We ran transition-state theory on rev-vdW-DF2//r2SCAN+rVV10 on the reaction [C4H9S]* + HfCp(OMe)3 → OMe* + [C4H9S]Hf(C5H5)(OMe)2 (HfCp(OMe)3 = (cyclopentadienyl)trimethoxohafnium) at a full inhibitor layer of butanethiol (bound by BuSH → C4H9S* + ½ H2; 6.1 per nm²) on pristine W(110) (1.48 nm² cell, gas at 10 Pa) (remark: not checked against measurements; an inhibitor lifts off the surface, over an unknown barrier; from a constrained structure, not a true saddle; the final products' energy is unknown; with estimated vibrations) and found that its log10(net TOF / s⁻¹) at 150 °C, without competing reactions is -86.5, its log10(net TOF / s⁻¹) at 250 °C, without competing reactions is -71.4 and its log10(net TOF / s⁻¹) at 350 °C, without competing reactions is -61.1. When the reaction Hf(MeCp)2Me2 → Hf(MeCp)2Me* + Me* (Hf(MeCp)2Me2 = dimethylbis(methylcyclopentadienyl)hafnium) on pristine Ru(0001) (1.57 nm² cell) is calculated with rev-vdW-DF2//r2SCAN+rVV10 (remark: r2SCAN+rVV10 missed its lab check on barriers; a higher saddle may lie on the way; a lower path may exist), the transition-state level, with the zero of energy at the separated reactants is -2.09 eV. We ran HSE06-D3(BJ)//r2SCAN+rVV10 on bis(ethylcyclopentadienyl)ruthenium adsorbed on a full inhibitor layer of (tert-butyl)(dimethylamino)dimethylsilane (bound by SiMe2(tBu)(NMe2) + H* → SiC6H15* + C2H7N; 2.1 per nm²) on amorphous SiO2 with 4.1 OH/nm² (1.45 nm² cell) (remark: not checked against measurements; one patch of a glass that a learned potential made; the slab has a lower form) and found that its E_ads of the molecule (negative = bound) is -0.89 eV. We ran transition-state theory on r2SCAN+rVV10 on bis(hexafluoroacetylacetonato)copper adsorbed on amorphous Si3N4 with 4.3×10¹⁴ cm⁻² NH2 and 4.3×10¹⁴ cm⁻² NH (2.33 nm² cell) (remark: not checked against measurements; a lower, reacted state exists; one patch of a glass that a learned potential made; the slab has a lower form) and found that its Arrhenius activation energy of molecular desorption at 250 °C is 1.61 eV, its log10 of the prefactor of molecular desorption in s⁻¹ at 250 °C is 18.9, its lg(k_des/s⁻¹), molecular desorption, T = 150 °C is -0.3, its lg(k_des/s⁻¹), molecular desorption, T = 250 °C is 3.4, its lg(k_des/s⁻¹), molecular desorption, T = 350 °C is 5.9 and its lg(k_des/s⁻¹), molecular desorption, T = 450 °C is 7.6.